Calculated properties

With rev-vdW-DF2//r2SCAN+rVV10, we obtain for atomic N adsorbed on amorphous HfO2 with 6.7 F per nm² (adsorbate surface density 0.84 × 10¹⁸ m⁻²) (remark: not checked against measurements; one small patch, and a learned potential made the glass; the surface is metastable, as it has a lower form; a bond of the surface opens) an adsorption energy E$_{ads}$ (negative = exothermic) of -1.94 eV and an adsorption energy relative to ½ N$_2$ of 3.22 eV.